Calculations on In₄LiSe₅ (I4/m) with DFT-r2SCAN yield a decomposition energy (negative if stable) of 102 meV atom⁻¹ and a N(EF) of 0.28 per eV per atom.
Calculations on Hg₉Y₂Ge₄F₂₄ (P1̄) with r²SCAN+D4 yield an average volume per atom of 16.0 A^3/atom.
With r²SCAN+rVV10, we obtain for the Mg₂LiSbP (111̄) surface (Cm) a surface energy γ of 0.66 J/m².
Calculations on the wurtzite BN (101̄0) surface with DFT-r2SCAN yield a valence band maximum below the vacuum level of 6.64 eV.